hexagonal ZnTe (space group P63mc), (0001) biaxial strain, ε = +1%
functional: MACE-MPA-0+D3(BJ) (machine-learned potential)
strain-induced change in total energy: 1.831 meV per atom
mean in-plane stress σ∥ (positive = tensile): 1.010 GPa

InGa3Te4 (space group P3m1), (0001) biaxial strain, ε = +3%
functional: PBE+D3(BJ)
strain-induced change in total energy: 12.17 meV per atom
mean in-plane stress σ∥ (positive = tensile): 2.017 GPa

TaVNb2O10 (space group P1), (010) biaxial strain, ε = -4.5%
functional: MACE-MPA-0 (machine-learned potential)
strain-induced change in total energy: 36.93 meV per atom
mean in-plane stress σ∥ (positive = tensile): -9.219 GPa

MoWO6 (space group Amm2), (001) biaxial strain, ε = -0.8%
functional: r2SCAN
remark: doubtful: it includes the strain energy of another functional's geometry
strain-induced change in total energy: 1.225 meV per atom

Co4HfZrSi4 (space group C2/m), (100) biaxial strain, ε = -0.75%
functional: PET-OMAD-S (machine-learned potential)
strain-induced change in total energy: 1.463 meV per atom
mean in-plane stress σ∥ (positive = tensile): -2.431 GPa

ferroelectric orthorhombic ZrO2, uniaxial [100] strain of -2.4%
functional: MACE-MPA-0 (machine-learned potential)
strain-induced change in total energy: 6.060 meV per atom
uniaxial stress (tension positive): -6.966 GPa

GeSi2N4 (space group Pm), (100) biaxial strain, ε = -0.75%
functional: MACE-MPA-0 (machine-learned potential)
strain-induced change in total energy: 1.643 meV per atom
mean in-plane stress σ∥ (positive = tensile): -3.137 GPa

tetragonal PbTiO3, (100) biaxial strain, ε = +1.2%
functional: PBE
remark: doubtful: it includes the strain energy of another functional's geometry
strain-induced change in total energy: -4.177 meV per atom

Zr2Ni8AgGa (space group R3m), -3% biaxial strain in the (0001) plane
functional: SevenNet-l3i5 (machine-learned potential)
strain-induced change in total energy: 22.87 meV per atom
mean in-plane stress σ∥ (positive = tensile): -9.674 GPa

Hf5Al2C3 (space group R-3m), -3.6% uniaxial strain along [11-20]
functional: PET-OMAD-S (machine-learned potential)
strain-induced change in total energy: 16.37 meV per atom
uniaxial stress (tension positive): -9.505 GPa

rhombohedral Ni3S2, (0001) biaxial strain, ε = -1.5%
functional: MACE-MPA-0 (machine-learned potential)
strain-induced change in total energy: 4.135 meV per atom
mean in-plane stress σ∥ (positive = tensile): -3.384 GPa

HfPtS4 (space group P2/m), +2% biaxial strain in the (100) plane
functional: PET-OMAD-S+D3(BJ) (machine-learned potential)
strain-induced change in total energy: 6.174 meV per atom
mean in-plane stress σ∥ (positive = tensile): 2.608 GPa